Simulation summary

DFT (r2SCAN) gives Au$_2$PtMg$_3$Sc$_3$ (P$\bar{6}$2m, hexagonal) a Sc 3d orbital occupancy per atom of 1.9, a band center ε_3d − E$_F$ of occupied Sc states of -1.86 eV, a Pt 5d orbital occupancy per atom of 9.3, a band center ε_5d − E$_F$ of occupied Pt states of -3.72 eV, an Au 5d orbital occupancy per atom of 9.7 and a band center ε_5d − E$_F$ of occupied Au states of -5.30 eV.

r2SCAN+rVV10 predicts that Cs3ScS3 (C2/m) has a Cs 5p orbital occupancy per atom of 6.0, a DOS-weighted average of E − E$_{VBM}$ over occupied Cs 5p states of -7.75 eV, a Sc 3d orbital occupancy per atom of 1.7, a S 3p orbital occupancy per atom of 5.1 and a DOS-weighted average of E − E$_{VBM}$ over occupied S 3p states of -0.84 eV.

r2SCAN+U predicts that NiMn$_2$V$_3$P$_6$O$_{24}$ (R3, rhombohedral) has a Ni 3d orbital occupancy per atom of 8.2, a DOS-weighted average of E − E$_{VBM}$ over occupied Ni 3d states of -2.11 eV, a Mn 3d orbital occupancy per atom of 5.1, a DOS-weighted average of E − E$_{VBM}$ over occupied Mn 3d states of -2.30 eV, a V 3d orbital occupancy per atom of 2.9 and a DOS-weighted average of E − E$_{VBM}$ over occupied V 3d states of -3.64 eV.

DFT (r2SCAN) gives SrAl2(SeO3)4 (P-1) an Al 3p orbital occupancy per atom of 0.8, a DOS-weighted average of E − E$_{VBM}$ over occupied Al 3p states of -4.98 eV, a Se 4p orbital occupancy per atom of 2.1, a DOS-weighted average of E − E$_{VBM}$ over occupied Se 4p states of -4.94 eV, an O 2p orbital occupancy per atom of 5.0 and a DOS-weighted average of E − E$_{VBM}$ over occupied O 2p states of -2.80 eV.

DFT (r2SCAN) gives Cu$_3$Mn$_4$Y$_2$C$_3$ (C2/c, monoclinic) a C 2p orbital occupancy per atom of 3.4 and a band center ε_2p − E$_F$ of occupied C states of -4.18 eV.

r2SCAN+U gives trigonal magnesium chromium plutonium oxide MgCrPuO6 (P-31c) a Cr 3d orbital occupancy per atom of 4.0, a DOS-weighted average of E − E$_{VBM}$ over occupied Cr 3d states of -2.97 eV, a Pu 6d orbital occupancy per atom of 1.5, a DOS-weighted average of E − E$_{VBM}$ over occupied Pu 6d states of -4.44 eV, a Pu 5f orbital occupancy per atom of 4.7 and a DOS-weighted average of E − E$_{VBM}$ over occupied Pu 5f states of -2.76 eV.

r2SCAN+rVV10 predicts that C$_{26}$H$_{32}$Cl$_2$N$_4$NiO$_2$ (P$\bar{1}$, triclinic) has a N 2p orbital occupancy per atom of 4.0, a DOS-weighted average of E − E$_{VBM}$ over occupied N 2p states of -6.37 eV, a H 1s orbital occupancy per atom of 0.6, a DOS-weighted average of E − E$_{VBM}$ over occupied H 1s states of -6.65 eV, a Ni 3d orbital occupancy per atom of 8.3 and a DOS-weighted average of E − E$_{VBM}$ over occupied Ni 3d states of -1.80 eV.

r2SCAN+rVV10 gives LaBaSb$_2$Te$_6$ (P2$_1$/c, monoclinic) a Ba 5p orbital occupancy per atom of 6.0, a DOS-weighted average of E − E$_{VBM}$ over occupied Ba 5p states of -13.91 eV, a La 5d orbital occupancy per atom of 1.9, a La 4f orbital occupancy per atom of 0.2, a DOS-weighted average of E − E$_{VBM}$ over occupied La 4f states of -1.75 eV and a Sb 5s orbital occupancy per atom of 1.9.

DFT (r2SCAN) gives LiBa5Nb4O15 (R-3m) a Ba 5p orbital occupancy per atom of 5.9, a band center ε_5p − E$_F$ of occupied Ba states of -13.44 eV, a Nb 4d orbital occupancy per atom of 2.6, a band center ε_4d − E$_F$ of occupied Nb states of -6.13 eV, an O 2p orbital occupancy per atom of 5.0 and a band center ε_2p − E$_F$ of occupied O states of -4.94 eV.

r2SCAN+rVV10 gives C20H30Li2N2O12 (P-1) a H 1s orbital occupancy per atom of 0.5 and a DOS-weighted average of E − E$_{VBM}$ over occupied H 1s states of -7.00 eV.

DFT (r2SCAN) predicts that Ba3Sr4 (C2/m) has a Ba 5p orbital occupancy per atom of 6.0 and a band center ε_5p − E$_F$ of occupied Ba states of -14.78 eV.

DFT (r2SCAN) predicts that CoMnGe (P$\bar{6}$2m, hexagonal) has a Ge 4p orbital occupancy per atom of 3.1 and a band center ε_4p − E$_F$ of occupied Ge states of -4.18 eV.

r2SCAN+rVV10 gives C8H12HgN2S2 (C2/c) a C 2p orbital occupancy per atom of 2.8, a DOS-weighted average of E − E$_{VBM}$ over occupied C 2p states of -5.33 eV, a S 3p orbital occupancy per atom of 4.5 and a DOS-weighted average of E − E$_{VBM}$ over occupied S 3p states of -2.10 eV.

r2SCAN+rVV10 gives PdAg$_2$LiBr$_6$ (P1, triclinic) an Ag 4d orbital occupancy per atom of 9.9, a DOS-weighted average of E − E$_{VBM}$ over occupied Ag 4d states of -2.41 eV, a Pd 4d orbital occupancy per atom of 8.7, a DOS-weighted average of E − E$_{VBM}$ over occupied Pd 4d states of -3.19 eV, a Br 4p orbital occupancy per atom of 5.4 and a DOS-weighted average of E − E$_{VBM}$ over occupied Br 4p states of -2.62 eV.

DFT (r2SCAN) gives Ru$_7$Zr$_4$Ge$_6$ (Im$\bar{3}$m, cubic) a Zr 4d orbital occupancy per atom of 2.9, a band center ε_4d − E$_F$ of occupied Zr states of -2.86 eV, a Ru 4d orbital occupancy per atom of 7.4, a band center ε_4d − E$_F$ of occupied Ru states of -2.59 eV, a Ge 4s orbital occupancy per atom of 1.3 and a band center ε_4s − E$_F$ of occupied Ge states of -9.38 eV.

r2SCAN+rVV10 predicts that CrNi$_2$Se$_6$ (C2/m, monoclinic) has a Ni 3d orbital occupancy per atom of 8.6, a band center ε_3d − E$_F$ of occupied Ni states of -2.86 eV, a Cr 3d orbital occupancy per atom of 4.8, a band center ε_3d − E$_F$ of occupied Cr states of -2.10 eV, a Se 4p orbital occupancy per atom of 4.4 and a band center ε_4p − E$_F$ of occupied Se states of -3.21 eV.